First-principles data

hexagonal Eu2O3
functional: DFT (PBEsol)
average DOS within approximately ±0.2 eV of the Fermi level: 1.747 states/eV per atom
spin polarization P close to the Fermi level: 100 %
largest single-site spin moment (m_max): 6.046 μB